Simulation summary

When the band of the C-C stretch of CH3 bonded to C (mixed with the antisymmetric Si-N stretch of NH bonded to two Si; the higher in wavenumber of 2 such; one mode per cell) at the reacting site after the step Ru(dmbd)(CO)3 → Ru(dmbd)(CO)2* + CO (dmbd = 2,3-dimethylbutadiene) on β-Si3N4(0001) surface terminated with 6.0 NH2 and 6.0 NH per nm² (1.5 nm² cell) is calculated with r2SCAN+rVV10 (remark: not checked against measurements; the product may have lower forms), the absolute IR intensity A per cell (E-field perpendicular to the surface) is 3.7 km/mol.
When the band of the Ge-B stretch of BH2 bonded to two Ge (the lower in wavenumber of 2 such; one mode per cell) at the reacting site after the step BH3(g) → BH2* + H* (at the two atoms of one dimer (bare Ge and bare Ge)) on bare germanium (001) surface with a 2×1 reconstruction (2.6 nm² cell) is calculated with rev-vdW-DF2 (remark: not checked against measurements; other bonds also changed, which the equation doesn't show; the product may have lower forms), the absolute IR intensity A per cell (E-field perpendicular to the surface) is 0.2 km/mol.
When the band of the C-C stretch of CH bonded to two C (mixed with the bend of CH bonded to two C; the 3rd highest in wavenumber of 3 such; one mode per cell) at the reacting site after the step Si-H* + CoCp2 → Si-C5H5* + CoH(C5H5) on Si(100)-(2×1), with one H on each dimer atom (1.2 nm² cell) is calculated with rev-vdW-DF2 (remark: not checked against measurements; the product may have lower forms), the absolute IR intensity A per cell (E-field perpendicular to the surface) is 0.1 km/mol.
When the band of the C-H stretch of CH3 bonded to N (the 6th highest in wavenumber of 6 such; one mode per cell) at the reacting site after the step Hf(NMe2)4 → Hf(NMe2)3* + NMe2* on bare AlN(10-10) (0.9 nm² cell) is calculated with rev-vdW-DF2 (remark: not checked against measurements; the product may have lower forms), the absolute IR intensity A per cell (E-field perpendicular to the surface) is 36 km/mol.
We ran PBEsol on the band of the Si-O stretch of OH bonded to Si (mixed with the bend of OH bonded to Si; the lower in wavenumber of 2 such; one mode per cell) at the reacting site after the step O-H* + Si(nPr)Cl3 → O-Si(nPr)Cl2* + HCl on a-SiO2 (4.1 OH/nm²) (1.5 nm² cell) (remark: not checked against measurements; one small patch, and a learned potential made the glass; the product may have lower forms) and found that its absolute IR intensity A per cell (E-field perpendicular to the surface) is 47 km/mol.
When the band of the skeletal bend at CH bonded to Al and two C (mixed with the skeletal bend at CH bonded to two C; one mode per cell) at the reacting site after the step RuCp2 → Ru(C5H5)* + C5H5* on Al(111) with no preadsorbed species (1.1 nm² cell) is calculated with r2SCAN+rVV10 (remark: not checked against measurements; the product may have lower forms), the absolute IR intensity A per cell (E-field perpendicular to the surface) is 1.5 km/mol.
We ran PBEsol on the band of the symmetric Mo-N stretch of NH bonded to C and two Mo (mixed with the skeletal bend at C bonded to two C, Mo and N; one mode per cell) at the reacting site after the step aniline → NHPh* + H* (aniline dissociates at a bond to H) on Mo(110) with no preadsorbed species (1.1 nm² cell) (remark: not checked against measurements; the product may have lower forms) and found that its absolute IR intensity A per cell (E-field perpendicular to the surface) is 0.2 km/mol.
When the band of the rock of CH3 bonded to C (mixed with the twist of CH2 bonded to C and Zn; the lower in wavenumber of 2 such; 2 modes per cell) at the reacting site before the step O-H* + O-ZnEt* → (O)2Zn* + C2H6 (earlier: ZnEt2 binds at O-H and loses Et as C2H6) on amorphous InGaZnO4 with 6.9 OH per nm² (1.2 nm² cell) is calculated with r2SCAN+rVV10 (remark: not checked against measurements; one small patch, and a learned potential made the glass), the absolute IR intensity A per cell (E-field perpendicular to the surface) is 0.6 km/mol.
We ran r2SCAN+rVV10 on the band of the C-H stretch of CH3 bonded to Al and Ru (the lower in wavenumber of 2 such; one mode per cell) at the reacting site after the step AlMe3 → AlMe2* + Me* on Ru(0001)-(2×2)-O (hcp hollow, 1/4 ML) (1.0 nm² cell) (remark: not checked against measurements; the product may have lower forms) and found that its absolute IR intensity A per cell (E-field perpendicular to the surface) is 1.1 km/mol.
When the band of the Mo-N stretch of NH bonded to two Hf and Mo (mixed with the skeletal bend at Hf bonded to N and five O; one mode per cell) at the reacting site after the step N-H* + MoO2Cl2 → N-MoO2Cl* + HCl on aminated monoclinic HfO2(001), with 3.8 bridging NH2 and 3.8 bridging OH per nm² (1.1 nm² cell) is calculated with r2SCAN+rVV10 (remark: not checked against measurements; the product may have lower forms), the absolute IR intensity A per cell (E-field perpendicular to the surface) is 38 km/mol.